Computed values

With HSE, we obtain for the point defect W_Mo in Cr₄MoNb (F4̄3m, No. 216) (1 in every 4 substituted) a near-Fermi-level density of states (DOS, window half-width ≈ 0.4 eV) of 0.879 states/eV per atom.
With HSE, we obtain for a neutral Al vacancy (3-fold site) in PtAl3 (Cmcm) (32-atom cell) a near-Fermi-level density of states (DOS, window half-width ≈ 0.4 eV) of 0.274 states/eV per atom.
Calculations on NbTiY₂Si₂ (P4̄m2, No. 115) with r²SCAN yield a near-Fermi-level density of states (DOS, window half-width ≈ 0.4 eV) of 0.681 states/eV per atom and a maximum site-projected spin moment of 0.187 Bohr magnetons.
With vdW-DF-C09, we obtain for the point defect Sc_Sr (site 3 of 4) in Ca₃Sr₇ (C2/m, No. 12) (doped with 2.86% scandium) a near-Fermi-level density of states (DOS, window half-width ≈ 0.4 eV) of 1.442 states/eV per atom.
With HSE, we obtain for the point defect Ga_Si (site 2 of 2) in Ti₅Si₄ (P4₁2₁2, No. 92) (1 in every 16 substituted) a near-Fermi-level density of states (DOS, window half-width ≈ 0.4 eV) of 0.455 states/eV per atom.
With HISS, we obtain for W substituting for Pu in PuZn2 (Fd-3m) (1 in 8) a near-Fermi-level density of states (DOS, window half-width ≈ 0.4 eV) of 0.395 states/eV per atom, a spin polarisation of the electronic states near the Fermi level of 2.35 %, a total spin magnetic moment of the cell of 40.85 Bohr magnetons and a maximum site-projected spin moment of 5.338 Bohr magnetons.
With r²SCAN, we obtain for the point defect Zr_Ti (site 1 of 2) in Cr₂Ti₂HfN₅ (R3m, No. 160) (1 in every 8 substituted) a near-Fermi-level density of states (DOS, window half-width ≈ 0.4 eV) of 0.262 states/eV per atom, a spin polarisation of the electronic states near the Fermi level of -13.28 %, a total spin magnetic moment of the cell of 19.96 Bohr magnetons and a maximum site-projected spin moment of 2.660 Bohr magnetons.
With HSE, we obtain for the point defect Pt_Pd in Al₄Pd₄Ca₃ (I4̄2m, No. 121) (1 in every 12 substituted) a near-Fermi-level density of states (DOS, window half-width ≈ 0.4 eV) of 0.407 states/eV per atom.